{"compound": "amorphous SiO₂ surface with an OH density of 4.1 nm⁻²", "system": "reaction O-H* + Si(nPr)Cl3 → O-Si(nPr)Cl2* + HCl (Si(nPr)Cl3 = trichloro(propyl)silane), 1.45 nm² slab cell, gas phase at 10 Pa", "method": "transition-state theory on r2SCAN+rVV10", "remark": "this method missed its lab check on sticking probabilities; one patch of a glass that a learned potential made; the slab has a lower form", "Arrhenius activation energy at 250 °C, relative to the adsorbed state [eV]": 1.28, "log10 of the prefactor of the reaction from the adsorbed state in s⁻¹ at 250 °C": 11.4, "log10 of the forward rate constant from the adsorbed state (s⁻¹) at 250 °C": -0.9, "decadic logarithm of the reverse reaction rate constant, k in s⁻¹, at 250 °C": -3.2, "log10 of the probability of reaction per gas-surface collision at 250 °C": -11.7}